crystal, system, theory, remark, "minimum migration barrier over directions, relative to the bulk value [eV]", "migration barrier in the easiest direction minus the bulk's, plus the segregation energy [eV]"
diffusion of the Al self-interstitial along the coincidence interface of NiAl(110) with Ta-terminated WC-type TaN(0001), "matched at 13:20 surface cells, rotated by 16.1°, TaN strained by 1.5% and -0.6%", DFT (r2SCAN), "this method missed its lab check; an idealized interface; a path might leave an antisite behind; the defect's lowest form includes an antisite, and might come apart", 1.35, -2.12
interstitial F diffusion along the (131) twin boundary in C54-type TiSi2, "a, b, c in order of increasing length", DFT (r2SCAN), not checked against measurements; some host atoms leave their sites in the lowest form, 0.73, -0.28